Simulation summary

According to DFT (PBEsol), ScInN2 (space group P3m1) has a C33 of 158.6 GPa and a C44 of 48.46 GPa.